We ran PBEsol on HSE06 geometries on the complex formed by the Al vacancy and a Ge atom occupying an Al lattice site (VAl–GeAl) in corundum (aluminum(III) oxide) (charge 0, spin 1, about C1 symmetry, nucleus: Al with 6 O at 1.79 to 2.04 Å, 1.94 Å from the atom with the most spin, mean of 2 alike) (remark: the ground state is unsure; the isotropic part lacks core polarization) and found that its a$_{iso}$(²⁷Al) is -7.08 MHz and its axial part b of the aluminum-27 hyperfine interaction (A∥ = A$_{iso}$ + 2b) is 0.49 MHz.